With optB88-vdW//rev-vdW-DF2, we obtain for the reaction Al(CH3CH(CH2)CH3)Cl* → Al(CH3CH(CH2)CH3)* + Cl* on Al/Ni-terminated NiAl(110) (remark: the same calculation in rev-vdW-DF2 missed its lab check; no saddle was found on the path; the top lies below the separated reactants or products) an energy of the proposed path's top above the adsorbed reactant of 0.47 eV.